Simulation summary

Rb2TiMo3O12 [C2] by DD-r²SCANH with spin-orbit coupling => theoretical VBM–CBM gap 6.32 eV
KFeAlH6 [C2/m] by r²SCAN+rVV10 => ρ 2.01 g cm⁻³, energy relative to the most stable decomposition products 20 meV per atom, cohesive energy per atom 2.83 eV atom⁻¹
Fe2Ga [P6222] by r2SCAN => formation energy per atom -0.09 eV atom⁻¹
LuAP (LuAlO3) [P63/mmc], (10-10) surface plane by r2SCAN => E_vac − E_VBM 5.55 eV
Pd4ZnAl3 [P4/mmm] by r2SCAN => formation energy per atom -0.82 eV atom⁻¹
KGa5SnAsP5 [P3m1], (11-21) surface plane by r2SCAN (remark: may be polar) => γ_surf 0.81 J m⁻²
BiSbB3N3 [P3] by HSE06 => theoretical smallest direct band-gap energy E_g,dir 1.26 eV
Gd3PSe3 [Pm-3m] by r2SCAN => compression modulus 72 GPa
cubic magnesium arsenide [Ia-3] by r²SCAN+rVV10 => magnetization M 0.00 μB/atom
GaGeNbO6 [P42nm] by Meep, on r²SCAN with the gap of HSE06 => 193 nm extinction ratio as a wire-grid polarizer 30.0 dB, TM transmittance of the wire-grid polarizer at 193 nm 27 %
ScMoN2 [P63/mmc], (10-10) surface plane by r2SCAN => γ_surf 1.26 J m⁻²
KBaHfNbO6 [F-43m] by r2SCAN => magnetization M 0.00 μB/atom
Al2AsP [P-4m2] by r²SCANh => average volume per atom 21.6 Å^3/atom
ScV(BO3)2 [R-3] by r2SCAN => formation energy per atom -2.95 eV atom⁻¹
MnFeSi2 [P21], (100) surface by r2SCAN => WF 4.29 eV
Ru2HfGe [Fm-3m] by r²SCAN+rVV10 => formation energy per atom -0.71 eV atom⁻¹
Al2(CN2)3 [R-3c] by r²SCAN+rVV10 => average volume per atom 10.5 Å^3/atom
IrGaSi6 [R-3], (3-2-12) surface by r2SCAN (remark: may be polar) => γ_surf 1.34 J m⁻²
Re6IrPt [P-6m2] by time-dependent r²SCAN => energy loss at the strongest EEL peak by time-dependent density functional theory 29.6 eV
Y3PS3 [R3c] by r2SCAN => G 40.5 GPa, Young's modulus E 102 GPa
Li2MgCd4SiTe8 [I-4m2], bands: hse06, direction: fastest, kelvin: 300, field: 100, length: 50 by ensemble Monte Carlo (on r²SCAN's valleys corrected by HSE06) => maximum of the electron velocity–field curve 0.88 10⁷ cm/s, field E at which electron v_d reaches 90% of v_max 33 kV/cm, relative decrease in electron velocity between the peak-velocity field and twice that field 17 %, drift velocity of electrons in an electric field of 100 kV/cm 0.76 10⁷ cm/s, average energy per electron in an electric field of 100 kV/cm 0.300 eV, average electron velocity over the first 50 nm at 100 kV/cm 1.21 10⁷ cm/s
Sm6BeI12 [R-3] by r2SCAN => formation energy per atom -1.41 eV atom⁻¹
lithium auride (LiAu) [F-43m] by r²SCAN with independent particles and G0W0's gap, at 589 nm => refractive-index anisotropy Δn at 589 nm (when below the direct energy gap) 0.000, refractive index n at 589 nm (below the direct band gap) 2.64
Ca4(O2)F6 [P63/mmc] by r²SCAN+rVV10 => magnetization M 0.00 μB/atom